Simulation summary

compound & symmetry & system & theory & shortest distance between the two Au atoms [Å] \\
\hline
Sc$_8$Al$_7$Au & #65 & pair arrangement: intermediate & DFT-r2SCAN & 4.780 \\